Simulation summary

Calculations on the recoil ejection of Hf from the surface of HfO2(-111) (monoclinic), bare then modified, O ⟶ 2 F at 3.1 nm⁻² (kick along the outward normal to the Hf atom, which has 4 Hf-O and 3 Hf-F bonds to the surface and lies 1.78 Å below the highest atom, 1.31 nm² cell at 0 K) with r²SCAN molecular dynamics (remark: not checked against measurements) yield an outward kinetic energy left to the HfF2O once it has escaped (estimated after a recoil of 23.71 eV) of 0.28 eV, an outward kinetic energy left to the HfF2O once it has escaped (estimated after a recoil of 28.75 eV) of 6.26 eV and an outward kinetic energy left to the HfF2O once it has escaped (estimated after a recoil of 36.85 eV) of 15.01 eV.